Experiment gives MnMoO4 (C2/m) a formation enthalpy of -284.8 kcal/mol (298 K, solution calorimetry).
Q: What does HSE06 give for manganese molybdate (MnMoO4) (Pnma)?
A: The formation enthalpy is -2.02 eV per atom.

Q: What does r2SCAN+U give for YCoMnF7 (Cc)?
A: The formation enthalpy is -3.36 eV per atom.

Q: What does r2SCAN+rVV10 give for Cd3Pt(OH)6F2 (C2/m)?
A: The formation enthalpy is -1.23 eV per atom.

Task: estimate the r2SCAN+U result for HfV2O5 (P2_1/c).
Answer: formation enthalpy -2.99 eV per atom

Q: What does r2SCAN+rVV10 give for YCoGaTe5 (C2/m)?
A: The cell volume per atom is 27.6 Å3/atom.

Task: estimate the r2SCAN+U+rVV10 result for ZnMnGeO4 (Pnma).
Answer: ρ_calc 5.24 g/cm³ and formation energy ΔE_cp relative to the most competing phases 32 meV atom⁻¹

Q: What does AFQMC on cohesion (with the RPA's size correction) give for SrZrNSF (P4/nmm)?
A: The auxiliary-field QMC cohesive energy E_coh is 6.01 eV per atom and the relative correlation contribution to the cohesive energy is 32 %.

Task: estimate the r2SCAN+U+rVV10 result for Sn2VO5 (P2_1/c).
Answer: formation enthalpy -2.00 eV per atom